Relaxed structures from a DFT study of interstitial O near the interface of amorphous HfO2 on amorphous InGaZnO4

They can include metastable forms and reference structures, such as a clean host or a free molecule. Learned potentials proposed many of the starting structures, and made any amorphous part.

A periodic cell (Ga20Hf40In20O161Zn20, charge -2), relaxed in r2SCAN:
261
Lattice="11 0 0 0 11 0 0 0 26.3517" pbc="T T T"
O 7.925 1.02 0.084
O 6.098 8.363 0.115
In 1.781 9.272 0.26
O 4.425 5.678 0.448
O 5.225 0.061 0.463
Ga 0.908 4.329 0.704
O 3.495 8.232 0.681
O 10.374 5.541 0.822
In 9.577 2.147 0.905
Zn 5.27 1.999 1.013
O 0.261 7.909 1.124
Zn 6.998 7.466 1.615
O 7.639 9.768 1.55
O 7.204 5.402 1.704
In 4.887 9.557 1.832
O 0.775 10.266 1.839
In 1.892 1.031 1.883
In 9.72 9.556 1.85
O 0.778 2.844 1.975
O 1.867 5.378 1.961
Zn 7.311 0.602 2.083
O 3.669 2.143 2.168
Ga 9.03 5.491 2.196
In 3.685 6.586 2.219
O 8.822 7.44 2.267
O 6.649 2.421 2.376
Ga 0.703 6.77 2.509
O 9.307 0.814 2.619
O 9.239 3.64 2.633
O 5.397 7.747 2.8
O 3.221 10.45 2.802
Zn 2.964 3.756 2.878
Zn 6.225 4.212 2.975
O 2.02 7.845 3.137
O 5.848 10.873 3.381
O 4.502 4.879 3.451
O 10.471 5.914 3.609
Ga 1.639 9.638 3.573
Zn 4.231 0.94 3.708
In 0.107 3.829 3.787
Zn 8.157 2.48 3.908
O 10.347 9.29 3.907
O 1.222 0.661 4.061
O 1.994 4.027 4.542
O 7.639 6.026 4.522
In 9.118 7.61 4.485
In 10.186 0.382 4.576
In 5.795 7.259 4.809
Ga 6.825 10.417 4.843
O 3.685 6.882 4.914
O 6.732 3.336 5.013
O 7.314 8.701 4.957
O 8.145 0.728 5.201
O 10.148 2.653 5.175
O 3.726 1.784 5.351
O 2.115 9.518 5.406
In 3.629 4.872 5.514
Ga 7.236 4.865 5.905
In 2.005 0.691 6.08
Zn 5.394 2.196 6.082
Ga 3 8.067 6.105
O 5.927 0.107 6.302
O 5.613 5.664 6.318
O 9.906 7.56 6.417
O 10.951 10.773 6.453
O 4.747 8.508 6.728
Zn 0.368 8.837 6.764
Ga 10.565 3.11 6.936
Ga 7.686 0.991 7.087
O 0.068 4.822 7.339
O 8.385 4.896 7.319
O 1.776 7.482 7.307
O 3.212 4.582 7.501
Ga 9.75 6.147 7.54
Ga 4.846 10.185 7.502
O 0.954 1.983 7.568
O 6.427 2.248 7.7
O 9.136 2.191 7.732
O 3.119 10.817 7.7
Zn 5.504 6.974 7.8
O 8.408 10.588 8.019
Zn 1.677 5.698 8.113
In 10.342 0.419 8.395
O 7.16 7.304 8.673
O 0.561 9.605 8.776
In 7.775 3.515 8.936
Ga 4.252 4.583 9.071
O 5.73 10.51 9.052
Zn 1.911 2.4 9.175
O 10.263 6.775 9.24
O 4.386 6.504 9.305
In 7.485 9.209 9.289
Ga 2.308 10.129 9.252
O 6.088 4.641 9.436
Zn 5.417 1.528 9.468
O 3.833 2.8 9.526
O 3.557 9.005 9.938
O 2.16 5.615 10.043
Ga 10.822 8.436 10.035
O 2.039 0.59 10.281
O 10.054 1.005 10.326
O 7.055 2.134 10.381
O 9.13 4.055 10.441
Ga 3.026 7.255 10.544
O 9.214 9.154 10.539
In 6.264 6.521 10.584
Ga 9.608 5.796 10.698
O 1.208 2.93 10.904
O 1.29 8.09 11.083
O 6.311 8.755 11.057
Ga 4.826 9.94 11.053
O 4.874 0.775 11.237
In 8.287 0.745 11.304
Ga 1.601 4.599 11.548
O 8.218 6.64 11.478
Zn 0.562 0.593 11.552
In 3.259 1.998 11.629
O 10.933 5.39 11.889
O 4.292 6.926 11.934
Zn 6.664 3.21 12.033
O 3.341 4.079 12.067
O 6.199 5.096 12.294
In 9.923 3.304 12.357
In 8.499 8.499 12.529
O 0.066 9.996 12.578
Ga 4.42 5.303 12.804
O 4.133 9.6 12.754
O 7.905 10.496 12.842
O 8.133 2.156 12.901
Ga 0.879 8.4 12.981
O 10.753 1.556 13.073
Zn 5.374 8.262 13.259
O 2.508 1.225 13.397
O 1.849 6.733 13.371
O 10.243 7.557 13.442
O 0.914 3.939 13.575
Zn 7.541 5.861 13.61
O 5.8 2.843 13.731
O 9.189 4.732 13.838
O 7.082 7.713 13.84
Zn 9.868 10.896 13.765
Hf 0.071 5.771 14.106
Zn 3.132 10.485 14.068
Hf 6.918 1.211 14.632
Hf 1.169 2.187 14.577
O 4.154 5.381 14.634
O 1.709 8.879 14.71
Hf 2.869 7.144 15.13
O 4.646 8.065 15.144
O 8.633 0.007 15.232
Hf 5.357 3.948 15.443
O 7.027 5.044 15.457
O 0.433 0.409 15.586
O 10.376 2.777 15.588
O 1.541 5.752 15.716
O 5.978 10.608 15.702
O 5.213 1.96 15.796
O 7.88 2.358 15.899
Hf 8.886 4.222 15.925
O 2.367 2.91 16.011
O 10.092 5.885 15.956
O 3.035 10.746 15.965
Hf 9.657 1.115 16.48
Hf 5.901 8.726 16.514
Hf 1.239 9.801 16.666
O 7.643 7.924 16.904
Hf 4.553 0.586 16.989
O 2.399 7.858 17.086
O 10.779 8.206 17.156
Hf 0.566 6.343 17.366
O 5.407 4.211 17.469
O 0.115 4.165 17.632
Hf 1.952 3.34 17.848
O 8.357 4.608 17.846
O 5.145 7.262 17.829
O 10.388 10.578 17.802
O 4.959 9.793 18.08
Hf 6.738 5.968 18.164
Hf 9.043 8.7 18.181
O 6.024 1.301 18.3
O 9.297 1.956 18.317
O 2.26 10.275 18.337
O 3.56 2.034 18.363
O 2.258 5.26 18.588
O 8.01 10.358 18.758
O 1.051 1.917 18.937
Hf 3.543 8.42 18.892
Hf 5.325 3.089 19.196
Hf 9.89 3.758 19.186
O 8.092 7.131 19.228
O 10.621 6.041 19.264
Hf 9.782 0.453 19.625
O 1.679 7.786 19.702
Hf 2.59 0.729 19.809
O 5.911 5.212 19.77
Hf 6.55 0.346 20.002
O 10 8.744 20.037
O 6.954 2.473 20.311
O 8.668 4.739 20.44
Hf 1.432 5.796 20.363
O 4.661 1.21 20.508
O 4.324 7.523 20.582
O 3.154 9.843 20.565
O 0.562 0.048 20.664
O 0.523 4.038 20.692
O 9.763 2.248 20.753
O 4.185 3.754 20.771
Hf 9.291 6.637 20.838
O 8.322 0.184 21.087
Hf 0.777 9.035 21.078
O 2.334 1.923 21.491
Hf 4.725 5.661 21.543
O 6.122 9.864 21.482
Hf 7.72 3.579 21.821
O 0.192 6.952 21.768
Hf 0.441 2.298 21.866
O 8.007 7.741 21.919
O 2.607 5.893 21.981
Hf 4.263 9.151 22.214
Hf 4.211 2.29 22.34
O 6.543 5.158 22.3
Hf 8.025 9.693 22.45
O 2.151 8.632 22.591
O 10.152 9.458 22.64
O 4.09 0.145 22.85
O 8.952 5.424 22.816
O 6.263 2.423 22.922
O 5.145 7.333 23.064
O 4.199 4.245 23.209
O 8.838 2.798 23.336
Hf 1.6 6.908 23.441
O 0.617 0.812 23.46
O 0.497 3.413 23.527
Hf 7.287 6.651 23.556
O 8.574 0.038 24.07
O 7.3 8.703 24.144
O 3.333 2.07 24.323
Hf 9.739 4.397 24.401
Hf 10.473 10.397 24.414
O 4.014 9.198 24.514
O 6.173 0.272 24.576
Hf 7.377 1.95 24.597
O 0.146 6.001 24.59
O 3.008 6.289 24.707
Hf 4.171 0.174 24.867
O 5.939 5.794 24.901
O 0.67 8.607 24.907
Hf 1.259 2.029 24.992
Hf 4.041 4.312 25.171
O 8.567 6.308 25.197
Hf 4.635 7.375 25.325
O 8.27 3.582 25.651
O 5.611 3.047 25.758
Hf 7.309 9.988 25.803
O 10.797 3.286 25.918
Hf 10.205 7.252 25.864
O 9.349 9.22 25.946
O 10.859 0.776 25.955
O 2.299 3.667 26.008
O 2.422 0.331 26.1
Zn 6.827 4.742 26.289

A periodic cell (Ga20Hf40In20O161Zn20, charge -1, net moment 1 μB), relaxed in r2SCAN:
261
Lattice="11 0 0 0 11 0 0 0 26.3517" pbc="T T T"
O 7.883 1.054 0.062
O 6.058 8.401 0.112
In 1.734 9.316 0.236
O 4.377 5.713 0.449
O 5.195 0.085 0.461
Ga 0.868 4.348 0.716
O 3.443 8.267 0.681
In 9.543 2.161 0.903
O 10.376 5.599 0.882
Zn 5.255 2.022 1.006
O 0.217 7.966 1.124
O 7.632 9.784 1.539
Zn 6.987 7.499 1.594
O 7.186 5.425 1.697
In 4.852 9.569 1.82
O 0.753 10.299 1.846
In 1.885 1.048 1.907
In 9.704 9.575 1.862
O 0.758 2.85 1.982
O 1.847 5.38 1.976
Zn 7.288 0.606 2.075
O 3.667 2.15 2.184
Ga 9.001 5.512 2.234
In 3.649 6.603 2.233
O 8.796 7.459 2.299
O 6.646 2.423 2.359
Ga 0.659 6.777 2.477
O 9.282 0.842 2.642
O 9.23 3.661 2.64
O 5.376 7.752 2.785
O 3.208 10.453 2.821
Zn 2.947 3.774 2.862
Zn 6.217 4.202 2.927
O 1.985 7.838 3.136
O 4.514 4.857 3.444
O 5.846 10.866 3.378
O 10.465 5.931 3.636
Ga 1.624 9.63 3.576
Zn 4.231 0.942 3.716
In 0.101 3.842 3.8
Zn 8.175 2.45 3.886
O 10.348 9.292 3.924
O 1.231 0.637 4.093
O 1.997 3.995 4.55
O 7.677 5.979 4.529
In 9.134 7.602 4.512
In 10.204 0.368 4.609
In 5.806 7.192 4.758
Ga 6.847 10.383 4.814
O 3.683 6.808 4.892
O 6.765 3.268 5.032
O 7.31 8.659 4.959
O 8.176 0.674 5.216
O 10.142 2.633 5.175
O 3.741 1.757 5.384
O 2.11 9.461 5.419
In 3.659 4.793 5.514
Ga 7.27 4.804 5.898
In 2.036 0.635 6.1
Zn 5.44 2.144 6.074
Ga 3.004 7.998 6.074
O 5.962 0.087 6.278
O 5.644 5.605 6.298
O 9.909 7.519 6.464
O 10.998 10.741 6.498
O 4.771 8.45 6.654
Zn 0.393 8.795 6.777
Ga 10.558 3.048 6.937
Ga 7.737 0.926 7.097
O 0.077 4.762 7.312
O 1.814 7.41 7.321
O 8.359 4.831 7.377
Ga 4.91 10.108 7.447
O 3.27 4.498 7.517
Ga 9.753 6.071 7.543
O 0.957 1.945 7.578
O 6.455 2.187 7.73
Zn 5.582 6.967 7.709
O 3.191 10.745 7.708
O 9.159 2.127 7.777
Zn 1.721 5.6 8.039
O 8.523 10.515 7.981
In 10.41 0.379 8.466
O 7.241 7.224 8.644
O 0.628 9.503 8.804
In 7.755 3.435 9
O 5.873 10.348 8.95
Zn 1.937 2.376 9.139
Ga 4.212 4.54 9.178
O 4.483 6.478 9.195
In 7.634 9.141 9.227
O 10.346 6.614 9.257
Ga 2.394 10.053 9.252
Zn 5.441 1.379 9.369
O 3.844 2.71 9.518
O 6.06 4.508 9.807
O 2.394 5.389 10.036
Ga 10.96 8.264 10.018
O 3.616 8.9 9.975
O 1.926 0.526 10.189
O 9.946 0.844 10.43
O 7.057 1.974 10.381
O 9.245 3.893 10.403
In 6.343 6.534 10.502
Ga 3.163 7.117 10.48
O 9.328 8.892 10.558
Ga 9.688 5.635 10.696
O 4.673 0.516 10.933
O 1.228 2.832 10.935
O 1.423 7.842 11.059
O 6.519 8.737 11.055
Ga 4.922 9.737 11.09
In 8.156 0.577 11.446
Zn 0.515 0.454 11.524
In 3.244 1.829 11.522
O 8.208 6.309 11.54
Ga 1.736 4.468 11.598
O 4.559 6.692 11.82
O 0.043 5.253 11.887
Zn 6.562 2.921 12.044
O 3.481 3.906 12.105
In 10.063 3.168 12.284
In 8.637 8.307 12.512
O 0.37 9.886 12.61
O 4.313 9.376 12.81
O 6.289 1.094 12.853
Ga 4.465 5.198 12.868
O 8.242 2.146 12.957
Ga 1.094 8.257 12.957
O 8.347 10.326 13.041
O 6.153 4.419 13.148
O 10.88 1.48 13.166
O 2.746 1.027 13.364
O 2.053 6.645 13.442
O 10.427 7.429 13.373
Zn 5.575 8.195 13.519
O 1.191 3.866 13.575
Zn 7.8 5.622 13.597
O 7.235 7.456 13.757
O 9.455 4.523 13.929
Zn 10.202 10.669 13.91
Hf 0.239 5.666 14.118
Zn 3.323 10.303 14.144
Hf 1.438 2.07 14.464
Hf 7.348 0.954 14.668
O 4.269 5.513 14.694
O 1.888 8.815 14.748
O 5.648 2.285 15.247
Hf 3.003 7.117 15.279
Hf 5.662 4.252 15.449
O 4.749 8.175 15.352
O 8.938 10.866 15.427
O 0.663 0.289 15.53
O 7.374 5.144 15.6
O 8.414 2.353 15.756
O 1.669 5.63 15.838
O 6.061 10.816 15.795
O 2.871 2.583 15.884
O 0.098 2.773 15.931
O 10.212 5.99 15.891
O 3.334 10.695 16.061
Hf 9.183 4.24 16.16
Hf 9.984 1.135 16.562
Hf 4.493 1.238 16.584
Hf 1.33 9.728 16.701
Hf 5.838 9.026 16.814
O 7.518 8.037 16.941
O 10.808 8.254 17.125
O 2.413 7.838 17.157
O 5.407 4.367 17.393
Hf 0.587 6.397 17.424
Hf 1.746 3.339 17.481
O 10.878 4.33 17.653
O 10.46 10.597 17.847
O 8.305 4.638 17.944
O 5.091 7.419 17.968
O 5.849 1.488 18.083
Hf 9.051 8.767 18.137
Hf 6.742 6.115 18.2
O 9.327 1.982 18.307
O 3.47 2.289 18.295
O 2.245 10.273 18.361
O 5.079 9.946 18.545
O 2.105 5.138 18.559
O 7.94 10.395 18.581
O 1.025 1.978 18.684
Hf 3.528 8.509 19.029
Hf 5.215 3.233 19.174
O 8.122 7.205 19.219
Hf 9.805 3.79 19.292
O 10.59 6.136 19.315
Hf 9.659 0.437 19.645
Hf 2.546 0.847 19.702
O 1.665 7.781 19.715
Hf 6.302 0.26 19.763
O 5.842 5.319 19.758
O 9.98 8.92 19.988
O 6.838 2.531 20.19
O 4.553 1.279 20.404
Hf 1.381 5.766 20.367
O 8.619 4.801 20.532
O 0.498 0.179 20.628
O 2.979 9.934 20.636
O 0.408 4.043 20.728
O 4.256 7.612 20.684
O 9.672 2.223 20.77
O 4.152 3.838 20.803
O 8.103 0.178 20.938
Hf 9.264 6.707 20.91
Hf 0.786 9.13 21.054
O 2.261 2.005 21.403
O 5.98 9.921 21.463
Hf 4.671 5.728 21.607
Hf 7.55 3.56 21.755
O 0.158 7.023 21.764
Hf 0.366 2.253 21.875
O 7.907 7.826 21.877
O 2.544 5.928 21.988
Hf 4.123 2.337 22.328
O 6.508 5.205 22.313
Hf 4.176 9.223 22.266
Hf 7.894 9.78 22.401
O 2.076 8.686 22.62
O 10.072 9.55 22.579
O 4.022 0.226 22.85
O 6.163 2.432 22.889
O 8.951 5.624 22.867
O 5.087 7.386 23.109
O 4.148 4.291 23.224
O 8.724 2.887 23.27
O 0.6 0.82 23.456
O 0.408 3.405 23.527
Hf 1.529 6.954 23.451
Hf 7.25 6.723 23.574
O 8.514 0.119 24.018
O 7.254 8.766 24.126
O 3.261 2.123 24.307
Hf 9.688 4.424 24.357
Hf 10.397 10.419 24.379
O 3.958 9.266 24.524
O 6.121 0.308 24.564
Hf 7.315 1.991 24.579
O 0.093 6.022 24.609
O 2.95 6.335 24.709
Hf 4.123 0.243 24.875
O 5.892 5.839 24.902
O 0.608 8.632 24.892
Hf 1.198 2.063 25.004
Hf 3.998 4.347 25.188
O 8.488 6.357 25.267
Hf 4.577 7.413 25.33
O 8.23 3.61 25.615
O 5.567 3.066 25.74
Hf 7.265 10.027 25.795
O 10.794 0.806 25.927
O 10.739 3.34 25.928
Hf 10.154 7.279 25.874
O 9.299 9.257 25.913
O 2.254 3.691 26.014
O 2.379 0.385 26.113
Zn 6.835 4.815 26.259

A periodic cell (Ga20Hf40In20O161Zn20, charge -1, net moment 1 μB), relaxed in r2SCAN:
261
Lattice="11 0 0 0 11 0 0 0 26.3517" pbc="T T T"
O 7.937 1.023 0.077
O 6.106 8.368 0.113
In 1.774 9.278 0.271
O 4.427 5.682 0.443
O 5.22 0.069 0.466
Ga 0.909 4.331 0.699
O 3.497 8.241 0.673
O 10.374 5.547 0.817
In 9.585 2.151 0.91
Zn 5.26 2.007 1.012
O 0.253 7.915 1.125
O 7.645 9.779 1.546
Zn 6.994 7.474 1.619
O 7.204 5.413 1.696
In 4.879 9.57 1.836
O 0.766 10.276 1.849
In 1.889 1.039 1.89
In 9.717 9.549 1.859
O 0.765 2.846 1.969
O 1.864 5.381 1.96
Zn 7.305 0.611 2.08
O 3.664 2.156 2.177
Ga 9.03 5.502 2.196
In 3.679 6.595 2.205
O 8.815 7.449 2.281
O 6.64 2.432 2.373
Ga 0.701 6.776 2.511
O 9.29 0.839 2.64
O 9.236 3.652 2.63
O 5.386 7.757 2.798
O 3.213 10.461 2.81
Zn 2.967 3.77 2.892
Zn 6.215 4.224 2.962
O 2.021 7.854 3.131
O 5.846 10.882 3.389
O 4.501 4.905 3.463
O 10.47 5.924 3.613
Ga 1.633 9.644 3.584
Zn 4.227 0.949 3.714
In 0.102 3.834 3.784
Zn 8.152 2.488 3.901
O 10.339 9.299 3.922
O 1.206 0.679 4.071
O 7.628 6.033 4.52
In 9.109 7.616 4.498
In 10.174 0.391 4.587
O 1.987 4.04 4.551
In 5.777 7.264 4.803
O 3.665 6.904 4.946
Ga 6.818 10.424 4.855
O 6.728 3.334 5.02
O 7.297 8.704 4.973
O 8.14 0.729 5.228
O 10.13 2.689 5.19
O 3.714 1.792 5.358
O 2.102 9.535 5.418
In 3.617 4.891 5.527
Ga 7.224 4.871 5.896
In 1.987 0.717 6.085
Zn 5.385 2.211 6.077
Ga 2.987 8.093 6.134
O 5.922 0.12 6.32
O 5.605 5.673 6.325
O 9.88 7.583 6.443
O 10.942 10.795 6.475
O 4.737 8.529 6.751
Zn 0.34 8.864 6.789
Ga 10.528 3.161 6.947
Ga 7.661 1.001 7.106
O 8.34 4.924 7.339
O 0.007 4.868 7.42
O 1.759 7.541 7.357
O 3.18 4.624 7.515
Ga 4.828 10.207 7.514
O 0.915 2.026 7.581
Ga 9.682 6.199 7.597
O 9.102 2.225 7.743
O 6.39 2.262 7.719
O 3.099 10.843 7.71
Zn 5.534 6.996 7.79
Zn 1.645 5.738 8.101
O 8.395 10.618 8.07
In 10.324 0.479 8.402
O 7.184 7.3 8.706
O 0.514 9.665 8.836
In 7.728 3.542 8.934
Ga 4.174 4.64 9.117
O 5.711 10.513 9.071
Zn 1.857 2.473 9.186
O 4.399 6.572 9.292
O 10.173 6.869 9.296
In 7.458 9.221 9.309
Ga 2.281 10.175 9.259
Zn 5.396 1.564 9.469
O 3.777 2.837 9.55
O 6.024 4.633 9.521
O 2.232 5.596 10.038
O 3.518 9.053 9.968
Ga 10.771 8.513 10.102
O 2.011 0.655 10.275
O 10.028 1.062 10.351
O 7.073 2.11 10.374
O 9.034 4.137 10.468
Ga 3.037 7.287 10.521
In 6.244 6.527 10.603
O 9.152 9.248 10.65
Ga 9.549 5.867 10.746
O 1.097 3.009 10.913
O 1.272 8.053 11.068
O 6.283 8.754 11.078
Ga 4.821 9.969 11.06
O 4.849 0.801 11.222
In 8.29 0.698 11.33
Zn 0.548 0.622 11.539
In 3.236 2.004 11.613
Ga 1.604 4.657 11.568
O 8.164 6.691 11.576
O 10.921 5.442 11.878
O 4.311 6.912 11.927
Zn 6.737 3.223 11.974
O 3.318 4.067 12.104
In 10.013 3.307 12.245
O 6.182 5.023 12.36
O 0.121 9.977 12.519
In 8.434 8.592 12.628
Ga 4.398 5.304 12.819
O 4.113 9.61 12.754
O 8.181 2.206 12.861
O 7.569 10.579 12.875
Ga 0.907 8.361 12.955
O 10.758 1.556 13.081
O 1.857 6.701 13.349
Zn 5.359 8.277 13.255
O 2.499 1.239 13.395
O 10.231 7.601 13.46
O 0.907 3.961 13.561
Zn 7.566 5.874 13.594
O 5.929 2.663 13.692
O 9.209 4.706 13.812
O 7.058 7.728 13.921
Zn 10.24 10.822 13.939
Hf 0.03 5.783 14.105
Zn 3.122 10.498 14.073
Hf 7.044 0.994 14.529
Hf 1.19 2.241 14.577
O 4.157 5.339 14.652
O 1.711 8.862 14.691
Hf 2.857 7.13 15.128
O 4.633 8.04 15.132
O 8.765 10.89 15.152
O 7.031 4.943 15.378
O 0.468 0.378 15.549
Hf 5.352 3.916 15.475
O 5.15 1.909 15.583
O 10.411 2.742 15.612
O 1.514 5.748 15.695
O 6.057 10.559 15.703
O 7.926 2.224 15.846
Hf 8.88 4.152 15.884
O 2.394 2.94 16.003
O 10.065 5.833 15.957
O 3.057 10.724 15.979
Hf 9.666 1.082 16.477
Hf 5.922 8.653 16.494
Hf 1.258 9.759 16.685
Hf 4.615 0.562 16.936
O 7.66 7.847 16.919
O 2.402 7.844 17.073
O 10.78 8.172 17.142
O 5.379 4.154 17.436
Hf 0.554 6.302 17.363
O 0.137 4.143 17.637
O 8.344 4.566 17.803
O 5.172 7.222 17.816
O 10.418 10.552 17.777
Hf 1.98 3.327 17.856
O 4.961 9.763 18.022
O 6.043 1.292 18.248
Hf 6.794 5.965 18.197
Hf 9.059 8.672 18.183
O 9.318 1.923 18.305
O 3.583 1.992 18.322
O 2.252 10.231 18.349
O 2.264 5.255 18.578
O 8.025 10.34 18.712
O 1.076 1.892 18.919
Hf 3.557 8.401 18.897
Hf 5.332 3.061 19.206
Hf 9.908 3.723 19.182
O 10.621 6.032 19.266
O 8.103 7.117 19.256
Hf 9.819 0.418 19.619
O 1.694 7.777 19.706
Hf 2.623 0.707 19.79
O 5.92 5.162 19.754
Hf 6.579 0.327 19.973
O 10.011 8.766 20.021
O 6.976 2.446 20.289
O 8.668 4.708 20.412
Hf 1.444 5.788 20.36
O 4.692 1.211 20.478
O 3.232 9.833 20.536
O 4.344 7.488 20.564
O 0.597 0.029 20.657
O 9.797 2.213 20.737
O 0.534 4.022 20.674
O 4.179 3.738 20.761
Hf 9.306 6.591 20.866
O 8.343 0.16 21.054
Hf 0.774 9.021 21.081
O 2.356 1.899 21.47
Hf 4.728 5.644 21.542
O 6.145 9.859 21.456
Hf 7.719 3.566 21.814
O 0.201 6.942 21.764
Hf 0.467 2.279 21.86
O 8.032 7.733 21.916
O 2.613 5.883 21.979
Hf 4.288 9.148 22.211
Hf 4.221 2.277 22.339
O 6.554 5.153 22.287
Hf 8.041 9.685 22.441
O 2.172 8.628 22.57
O 10.168 9.451 22.632
O 4.116 0.14 22.839
O 8.967 5.411 22.785
O 6.272 2.415 22.906
O 5.159 7.325 23.051
O 4.21 4.234 23.203
O 8.842 2.794 23.325
Hf 1.616 6.91 23.443
O 0.63 0.805 23.455
O 0.507 3.403 23.515
Hf 7.287 6.651 23.549
O 8.582 0.034 24.057
O 7.298 8.703 24.131
O 3.336 2.058 24.312
Hf 9.749 4.392 24.39
Hf 10.48 10.395 24.413
O 4.029 9.195 24.5
O 6.178 0.274 24.58
Hf 7.383 1.95 24.596
O 0.158 5.996 24.58
O 3.022 6.287 24.698
Hf 4.176 0.168 24.867
O 5.945 5.795 24.898
O 0.684 8.604 24.903
Hf 1.265 2.026 24.99
Hf 4.046 4.314 25.168
O 8.582 6.304 25.168
Hf 4.646 7.379 25.326
O 8.274 3.586 25.636
O 5.614 3.048 25.752
Hf 7.319 9.987 25.799
O 10.863 0.774 25.948
O 10.8 3.288 25.909
Hf 10.214 7.25 25.853
O 9.352 9.214 25.935
O 2.304 3.666 26.003
O 2.426 0.33 26.101
Zn 6.835 4.742 26.285
